{"formula": "Sr₄P₂ClBr", "sg": "#10", "case": "point defect La_Sr (next to 1 Br, 2 Cl and 3 P), on 1 of 16 sublattice sites", "xc": "PBEsol", "computed largest energy gap near the Fermi level [eV]": 1.106, "computed occupied-unoccupied gap [eV]": 0.000}
{"formula": "Y2SSe2", "sg": "Cmcm", "case": "Cl substituting for S, 1 in 6", "xc": "EV93", "computed largest energy gap near the Fermi level [eV]": 0.814, "computed occupied-unoccupied gap [eV]": 0.000}
{"formula": "lithium tetracyanoborate", "sg": "#215", "case": "point defect Ga_B, on 1 of 4 sublattice sites", "xc": "MVS", "computed largest energy gap near the Fermi level [eV]": 7.014, "computed occupied-unoccupied gap [eV]": 7.014}
{"formula": "Ba₂HfSe₄", "sg": "#11", "case": "point defect Na_Ba (site 2 of 2), 25% Na doping", "xc": "PBEsol", "computed largest energy gap near the Fermi level [eV]": 1.235, "computed occupied-unoccupied gap [eV]": 0.000}
{"formula": "NaLi2CrO4", "sg": "I-42m", "xc": "HSE06", "remark": "doubtful", "computed largest energy gap near the Fermi level [eV]": 2.236}
{"formula": "GdMnGe2O7", "sg": "Cmme", "case": "neutral Ar interstitial, 44-atom cell", "xc": "HSE06", "computed largest energy gap near the Fermi level [eV]": 3.515, "computed occupied-unoccupied gap [eV]": 3.515, "total magnetic moment per cell [μ_B]": 44, "largest local magnetic moment (spin contribution) [μ_B]": 6.932}
{"formula": "CoGeO3", "sg": "C2/c", "case": "Al substituting for Ge, 1 in 8", "xc": "r2SCAN+rVV10", "computed largest energy gap near the Fermi level [eV]": 1.001, "computed occupied-unoccupied gap [eV]": 0.019}
{"formula": "InAl₄P₅", "sg": "#82", "case": "point defect Se_P (next to 4 Al), on 1 of 15 sublattice sites", "xc": "HSE06", "computed largest energy gap near the Fermi level [eV]": 2.338, "computed occupied-unoccupied gap [eV]": 0.000}
{"formula": "CdI2-type silicon disulfide", "case": "point defect Ga_Si, on 1 of 9 sublattice sites", "xc": "r2SCAN+D3(BJ)", "computed largest energy gap near the Fermi level [eV]": 1.545, "computed occupied-unoccupied gap [eV]": 0.000}
{"formula": "La₃ScO₆", "sg": "#38", "xc": "HSE06", "computed largest energy gap near the Fermi level [eV]": 5.129, "computed occupied-unoccupied gap [eV]": 5.129}
{"formula": "chalcopyrite zinc silicon phosphide", "case": "point defect Sn_Si, 10% Sn doping", "xc": "PBEsol", "computed largest energy gap near the Fermi level [eV]": 1.192, "computed occupied-unoccupied gap [eV]": 1.192, "experiment": "undoped ZnSiP2 (chalcopyrite, I-42d): band gap 2.07 eV"}
{"formula": "BaCaCdSb₂", "sg": "#36", "case": "point defect Hg_Cd, on 1 of 6 sublattice sites", "xc": "r2SCAN+rVV10", "computed largest energy gap near the Fermi level [eV]": 0.583, "computed occupied-unoccupied gap [eV]": 0.583}
{"formula": "PbMn₂Br₆", "case": "point defect Cl_Br (next to 3 Mn) in a sheet, on 1 of 18 sublattice sites", "xc": "PBEsol", "computed largest energy gap near the Fermi level [eV]": 1.654, "computed occupied-unoccupied gap [eV]": 1.654}
{"formula": "PbPoMnO₆", "sg": "#149", "case": "point defect Oᵢ (q = 0), supercell of 27 atoms", "xc": "HSE06", "remark": "doubtful", "computed largest energy gap near the Fermi level [eV]": 1.044}
{"formula": "AgSe₂O₅", "sg": "#2", "case": "point defect V_Se (q = 0) (site 2 of 2), supercell of 32 atoms", "xc": "HSE06+D3(BJ)", "remark": "doubtful: the cells may be in different spin or electronic states, so their differences needn't come from the stated change", "computed largest energy gap near the Fermi level [eV]": 1.810, "computed occupied-unoccupied gap [eV]": 0.967}
{"formula": "B₃As₂Sb", "sg": "#119", "case": "point defect Ge_As, on 1 of 10 sublattice sites", "xc": "HSE06", "computed largest energy gap near the Fermi level [eV]": 1.315, "computed occupied-unoccupied gap [eV]": 0.000}